{"compound": "formation of Pt(SiH2Cl)(CH3)2Cl(CO) from Pt(CH3)2(CO) and SiH2Cl2 by gas-phase oxidative addition", "method": "ωB97X-D3(BJ)", "distance in the product between the formerly bonded Si and Cl atoms [Å]": 3.84, "product Mayer bond order for the broken silicon–chlorine bond": 0.03, "d(Pt–Si) of the new bond in the product [Å]": 2.27, "product Mayer bond order for the newly created Pt–Si bond": 0.93, "d(Pt–Cl) of the new bond in the product [Å]": 2.35, "product Mayer bond order for the newly created Pt–Cl bond": 0.74}
{"compound": "β-gallium oxide", "system": "Se_O center, threefold (two octahedral Ga neighbors) O site, charge +2, Se relaxed off the site, no free-carrier scattering, 1e20 defects/cm³, 300 K, relaxation-time approximation", "method": "PBEsol (partly with r²SCAN force constants) + T-matrix and Boltzmann transport", "remark": "the same calculation in r2SCAN missed its lab check on dopants that give free carriers; the defect's scattering is probably a little low", "frequency below which phonons carry 50% of the heat [THz]": 2.0, "Λph at 50% cumulative κph [nm]": 51}
{"compound": "monoclinic HfO2(-111) hydroxylated to 2.3 bridged and 2.3 terminal OH groups/nm²", "system": "Si atom (in C2H6ClSi; bonded to 2 C and Cl, and to O of the surface) of reacted SiMe2Cl2 (split into C2H6ClSi (on Hf and O) and Cl (on Hf)), coverage 0.76 per nm²", "method": "r²SCAN+rVV10", "remark": "other products may be lower", "smallest bond length d(Si–C) [Å]": 1.84, "maximum bond distance r_max(Si–C) [Å]": 1.86, "length of the Si–Cl bond [Å]": 2.15, "Si(adsorbate)-O(surface) bond distance [Å]": 1.61, "height along the surface normal, measured from the adsorbate-free slab's topmost heavy atom [Å]": 1.5}
{"compound": "ordered Hf0.5Zr0.5O2", "space_group": "P-1", "system": "Cu_Zr center, an ordered alloy", "method": "r2SCAN", "remark": "this charge state isn't settled", "Bader charge on Cu for defect charge state q = +3 [e]": 1.33}
{"compound": "w-aluminum nitride", "system": "(Ge_Al + Si_Al) complex, charge -1, spin 1/2, about Cs symmetry, nucleus: Si with 4 N at 1.68 to 1.81 Å, part of the defect, 3.47 Å from the atom with the most spin", "method": "HSE06", "remark": "this charge is never the stable one; the isotropic part lacks core polarization", "²⁹Si isotropic hyperfine coupling constant [MHz]": 0.78, "anisotropic HF interaction constant b for ²⁹Si (defined by A∥ = a + 2b) [MHz]": -1.16}
{"compound": "diamond-cubic germanium", "system": "Ta_Ge center, at the measured lattice, charge -1, spin 1, about Td symmetry, nucleus: Ge with 4 Ge at 2.44 to 2.45 Å, 6.19 Å from the atom with the most spin, mean of 12 alike", "method": "DD-PBE0 on HSE06 geometries", "remark": "the isotropic part lacks core polarization", "⁷³Ge Fermi contact hyperfine interaction [MHz]": -0.58, "⁷³Ge dipolar hyperfine constant T (A∥ = a_iso + 2T) [MHz]": -0.09}
{"compound": "adsorbate-free Cu(100)", "system": "band of the Mo-O stretch of O bonded to two Cu and Mo (one mode per cell) at the reacting site after the step MoO2Cl2 → MoO2Cl* + Cl*, 1.0 nm² cell", "method": "PBEsol", "remark": "not checked against measurements; the product may have lower forms", "IR intensity per cell with the field normal to the surface [km/mol]": 0.1}
{"compound": "tetragonal strontium titanate", "space_group": "I4/mcm", "system": "Ni_Ti center, charge -1, spin 1/2, about C1 symmetry, nucleus: Ni with 6 O at 1.90 to 2.06 Å, part of the defect and with the most spin", "method": "r²SCAN on HSE06 geometries", "remark": "transition-metal guests' couplings missed their lab check; much of the isotropic part may be the PAW potential's error; some of the distortion may be the host's own; the orbital term is left out, and may be large", "isotropic ⁶¹Ni hyperfine interaction [MHz]": 45.8}
{"compound": "Rh-site Co at the [1-10] symmetric tilt Σ3 (112) grain boundary in CsCl-type RhAl", "system": "most stable site, one solute atom per 0.87 nm²", "method": "r2SCAN", "distance between the cobalt solute and its closest aluminum neighbor [Å]": 2.50, "distance between the cobalt solute and its closest rhodium neighbor [Å]": 2.63, "Bader charge of the Co solute [e]": -1.00, "Hirshfeld magnetic moment of the Co solute [μ_B]": 1.39, "Voronoi volume VV of solute Co [Å3]": 13.3}
{"compound": "GeSe2 in the amorphous state", "system": "one CO molecule, at one cell's lowest site, centred 1.74 Å from the nearest atom of the undisturbed glass, closest contact C to Se 3.22 Å, at rest", "method": "r²SCAN+rVV10", "remark": "a learned potential made the glass; counted from a lower form of the glass", "highest harmonic vibrational wavenumber of the guest in the rigid glass [cm⁻¹]": 2150, "2nd highest harmonic eigenfrequency of the guest with the glass immobilised [cm⁻¹]": 150, "3rd highest harmonic normal-mode frequency of the gas species with the glass network fixed [cm⁻¹]": 130, "harmonic vibrational frequency of the guest's 4th highest mode with the glass atoms frozen [cm⁻¹]": 100, "harmonic vibrational frequency of the guest's 5th highest mode with the glass atoms frozen [cm⁻¹]": 60, "harmonic vibrational frequency of the guest's 6th highest mode with the glass atoms frozen [cm⁻¹]": 50}
{"compound": "3C-SiC", "space_group": "F-43m", "system": "C on Si's site next to P on Si's site, 3C polytype, charge +1, Cs symmetry, local vibrational mode: the 6th highest of 6, mainly a stretch of C-C, in a phonon gap", "method": "r2SCAN", "fraction of the mode's kinetic energy on one C atom 1.69 Å from the defect C atom": 0.53, "mode kinetic energy fraction on the defect C": 0.10, "E_kin(atom)/E_kin(mode) for C at 1.67 Å from the defect's C (higher ratio of 2 such atoms)": 0.05, "fraction of the mode's kinetic energy on a C atom 1.67 Å from the defect C (smaller fraction of 2 such atoms)": 0.04, "fraction of the mode's kinetic energy on one C atom 1.72 Å from the defect C atom": 0.04}
{"compound": "isolated Ti atom on suspended defect-free single-layer 2H-WSe2, strained 2% biaxially in tension", "method": "HSE06+rVV10 on r²SCAN+rVV10 geometries", "remark": "not checked against measurements; a trap on the path costs more to leave; assumes that the spin changes freely", "barrier to cross the sheet from its landing position [eV]": 0.62}
{"compound": "reaction of adsorbed acac with adsorbed O to give adsorbed CH3C(O)CHC(CH2)O and OH on Ir(100)", "system": "acac: acetylacetonate", "method": "harmonic transition-state theory on optB88-vdW//rev-vdW-DF2", "remark": "the same calculation in rev-vdW-DF2 missed its lab check on barriers", "log10 of the forward rate constant in site⁻¹ s⁻¹ at 200 °C and unit coverages": 4.4, "log10 of the forward rate constant in site⁻¹ s⁻¹ at 300 °C and unit coverages": 5.8, "log10 of the forward rate constant in site⁻¹ s⁻¹ at 400 °C and unit coverages": 6.8, "log10 of the backward rate constant in site⁻¹ s⁻¹ at 300 °C and unit coverages": 2.5}
{"compound": "Pd2Si (palladium silicide)", "space_group": "P-62m", "system": "Zn_i center", "method": "r2SCAN", "Zn Bader charge [e]": 0.40, "μ(Zn) [μ_B]": 0, "relaxation volume ΔV_rel [Å3]": 15.7, "shortest zinc-palladium distance [Å]": 2.46, "shortest zinc-silicon distance [Å]": 2.61}
{"compound": "unsupported (010) nanosheet comprising 6 cationic layers of orthorhombic Pca21-ZrO2", "system": "polar axis c, with 2 HCl taken up on each face per 27 Å² cell", "method": "HSE06 on r²SCAN+rVV10 geometries", "remark": "not checked against measurements; the bare film is only metastable", "reaction energy per HCl taken up by the bare film (negative if exothermic) [eV]": -1.622}
{"compound": "α-quartz silica", "system": "(Mg_Si + Cu_i) complex, charge +2, spin 3/2, about C1 symmetry, nucleus: O with 1 Si at 1.62 Å, 1 Mg at 1.91 Å and 1 Cu at 1.92 Å, 3.24 Å from the atom with the most spin", "method": "r²SCAN on HSE06 geometries", "net spin within the atom's Voronoi cell [electrons]": 0.132}
{"compound": "amorphous oxide of Ga and Zn in the atomic ratio 1:1", "system": "Ga atom (bonded to 4 O; 3.00 Å from the defect) at an O vacancy (charge +2; the missing O was bonded to 2 Ga and 1 Zn; nearest metals Ga at 3.0 Å, Zn at 3.0 Å, Ga at 3.0 Å, Ga at 3.0 Å and Ga at 3.7 Å)", "method": "LAK on r²SCAN geometries", "remark": "such values missed their lab check; a learned potential made the glass; includes a lasting rearrangement of the glass", "⁷¹Ga QCC (C_Q) [MHz]": -11.7}
{"compound": "(Y, V) co-doped rutile TiO2 with 1 Y and 1 V on Ti sites in 16 formula units", "system": "lowest arrangement found, stress-free, space group P1", "method": "r²SCAN+rVV10", "remark": "not checked against measurements; the rutile cell can't hold a distortion that may lower it", "mean Ti–X distance (X = bonded atom) [Å]": 1.951, "shortest Ti–ligand distance [Å]": 1.826, "effective coordination number (ECoN) of Ti": 5.8, "maximum displacement of titanium atoms from their ideal sites [Å]": 0.21, "mean V–X distance (X = bonded atom) [Å]": 1.797, "shortest V–ligand distance [Å]": 1.735}
{"compound": "wurtzite gallium nitride", "space_group": "P6_3mc", "system": "(P_N + v_Ga) complex, net spin 1 μB at charge -2 and 0 μB at charge -3", "method": "HSE06", "remark": "the same atoms are lower as another defect", "(2-/3-) defect level above the top of the valence band [eV]": 2.87, "(2-/3-) defect level below the bottom of the conduction band [eV]": 0.34}
{"compound": "ordered In0.125Al0.875N", "space_group": "Cm", "system": "Li_Al center, an ordered alloy, on the 2a site with 4 N neighbours at a mean 1.91 Å", "method": "HSE06", "remark": "a lower state may be missing", "spectral width of the emission at T = 300 K (e⁻ capture, initial q = -1) [eV]": 0.60}
{"compound": "addition MoO2Br2(g) + HF(g) → MoO(OH)Br2F(g)", "method": "ωB97X-D3(BJ)", "Hirshfeld (stockholder) charge of molybdenum in the product [e]": 0.89}
{"compound": "a Ga dangling bond (backed by three N) with added F near the interface of Si3N4 on the polar faces of Al0.25Ga0.75N", "system": "0.6 Å into the Al0.25Ga0.75N from interface 1, the metal face, (0001), of Al0.25Ga0.75N against Si3N4", "method": "HSE06", "remark": "one site in one model; a metastable level; the glass itself may hold the carrier; a lower structure may be missing; the passivant also bonds to other atoms; involves a charge at which the stack's own anions bond to each other; the carrier is trapped on other atoms nearby; this method missed its lab check", "(+2/+1) charge transition level above the VBM of Al0.25Ga0.75N [eV]": 0.61}
{"compound": "short-circuited IrO2(100)/Hf0.5Zr0.5O2(001)/IrO2(100) capacitor with a polar Pca2_1 film and O-terminated electrodes", "system": "8 cation planes thick, ordered alloy, rutile IrO2 strained to fit the film, abrupt single-domain model, polarization counted from cubic fluorite, with 1 O removed for each outermost cation at its top interface, polarized away from the top interface, planes counted from the interface that the polarization points away from", "method": "r²SCAN+rVV10", "remark": "not checked against measurements; an electrode reconstructed", "out-of-plane polar cation–anion displacement in cation layer 2 [Å]": 0.24, "out-of-plane polar cation–anion displacement in cation layer 3 [Å]": 0.25, "out-of-plane polar cation–anion displacement in cation layer 4 [Å]": 0.25, "out-of-plane polar cation–anion displacement in cation layer 5 [Å]": 0.25, "out-of-plane polar cation–anion displacement in cation layer 6 [Å]": 0.24, "out-of-plane polar cation–anion displacement in cation layer 7 [Å]": 0.23}
{"compound": "monoclinic P21/c Hf0.25Zr0.75O2 with 12.5% cation-site Sc doping and 3.12% of O sites vacant for charge compensation", "system": "stress-free, one quasi-random Zr21Hf7Sc4O62 cell", "method": "HSE06 on r²SCAN+rVV10 geometries", "remark": "not checked against measurements", "energy relative to the polar orthorhombic Pca2_1 phase [meV per formula unit]": -59.4}
{"compound": "first transition state of OH⁻-induced aqueous scission of the Si-Si bond in SiH(SiH3)2-SiH3, a silicon cluster model", "system": "2 further explicit waters, etchant at 1 mol/L, associative path; at this point: Si-O forms", "method": "ωB97M-V/SMD//B3LYP-D4", "Si–Si(leaving group) Wiberg bond index": 0.98, "IAO partial charge of the central Si [e]": 0.14, "intrinsic atomic orbital (IAO) charge of the departing silicon [e]": 0.40, "WBI of the forming Si–O bond": 0.18}
{"compound": "vacant O site near the interface between SiO2 and relaxed Si0.5Ge0.5(001)", "system": "0.0 Å into the amorphous SiO2 from interface 1, at a site bonded to 2 Si", "method": "TASK", "remark": "one site in one model; shallow levels aren't counted", "thermodynamically stable charge state for all Fermi levels in the Si0.5Ge0.5 gap [e]": 0.00}
{"compound": "Si-rich a-SiN:H with 13 at.% H (Si52N56H16 model)", "system": "reaction Si-Si + H2 → Si-H + H-Si of one molecule with one Si-Si bond, mean over 3 typical bonds", "method": "r²SCAN+rVV10", "remark": "barely checked against measurements; the glass is a bond-switching model; probably about 0.2 eV too low, to judge by coupled cluster on molecules; at some sites a higher saddle may lie on the way", "energy of the transition state with respect to the separated reactants (free molecule and glass) [eV]": 2.41, "Ea (from the molecule's lowest state next to the bond) [eV]": 1.91}
{"compound": "C (carbon)", "space_group": "Fd-3m", "system": "(Mg_C + Sn_C) complex, charge +2, spin 1, about C3v symmetry, nucleus: C with 4 C at 1.52 to 1.55 Å, 2.37 Å from the atom with the most spin, mean of 6 alike", "method": "PBEsol on HSE06 geometries", "remark": "probably depends on the cell's size", "A_iso(¹³C) [MHz]": 3.27, "anisotropic ¹³C HFC A_aniso (A∥ = A_iso + 2A_aniso) [MHz]": 1.51, "net spin within the atom's Voronoi cell [electrons]": 0.021}
{"compound": "wurtzite GaN with Zn on 8.33% of the cation sites and Hf on 8.33% of the cation sites", "system": "(0001) film at 0% biaxial strain, one quasi-random Ga40Zn4Hf4N48 cell, uniform polarization reversal through the layered hexagonal structure", "method": "PBEsol", "remark": "the same calculation in r2SCAN+rVV10 missed its lab check; real films switch at far lower fields", "forward intrinsic coercive field (maximum-slope estimate from the switching path) [MV/cm]": 35.2, "intrinsic switching field from the maximum slope of the energy path, backward [MV/cm]": 34.8}
{"compound": "H abstraction from HCHO* to give HCO* and H* on Ru(0001) bearing 1.3 PhEt per nm²", "system": "1.59 nm² cell, PhEt: ethylbenzene", "method": "optB88-vdW//rev-vdW-DF2", "remark": "the same calculation in rev-vdW-DF2 missed its lab check on clean surfaces' barriers; the clean surface's cell may differ in width", "change in transition-state energy from the clean surface, with both energies relative to the gas [eV]": -0.12}
{"compound": "amorphous oxide of In and Ga in the atomic ratio 1:5", "system": "O atom (bonded to 3 Ga; 3.23 Å from the defect) at interstitial H (charge -1; as a hydroxyl; nearest metals Ga at 2.6 Å, Ga at 2.6 Å, Ga at 2.7 Å, Ga at 2.8 Å and Ga at 3.0 Å)", "method": "r2SCAN", "remark": "not checked against measurements; a learned potential made the glass; metals trap two of the electrons, and in HSE06 such forms are almost never as stable as charge +1; includes a lasting rearrangement of the glass; without the cell's charged background, about 0.2 eV higher per unit of positive charge; with the core hole its sign may differ", "initial-state O 1s core-level binding energy shift relative to the O average in the defect-free film [eV]": 0.10, "ΔEB(O 1s, initial state) with respect to the same site in the defect-free cell [eV]": 0.13}
{"compound": "beta-silicon nitride", "space_group": "P6_3/m", "system": "Cd_Si center, charge -1, spin 1/2, about Cs symmetry, nucleus: Si with 4 N at 1.72 to 1.73 Å, 1.73 Å from the atom with the most spin, the lower in isotropic coupling's size of 2 such", "method": "DD-PBE0 on HSE06 geometries", "remark": "the isotropic part lacks core polarization", "²⁹Si isotropic hyperfine coupling constant [MHz]": 27.9, "anisotropic HF interaction constant b for ²⁹Si (defined by A∥ = a + 2b) [MHz]": 0.51}